DFT results

compound	symmetry	theory	c44 [GPa]	Poisson's ratio (Voigt–Reuss–Hill average)	longitudinal acoustic velocity (polycrystalline average) [km s⁻¹]	polycrystalline shear wave velocity [km s⁻¹]	elastic-constant Debye temperature T_D [K]
Nb3CoMo4	P4/mmm	MACE-MPA-0 (machine-learned potential)	34.81	0.387	5.846	2.510	334.8